We ran r²SCAN with HSE06 band edges on the Sc5Si3/Si(110) interface, with interfacial Se (remark: this method failed its lab check) and found that its n-type Schottky barrier height is 0.24 eV and its p-type Schottky barrier height is 0.88 eV.
When Fm-3m HfN(100) on P4/mmm NbRu(101) is calculated with r²SCAN+rVV10, the ideal work of separation (W_sep) is 2.99 J/m2, the minimum interfacial distance is 2.25 angstrom and the work function difference (film minus the substrate) is -2.33 eV.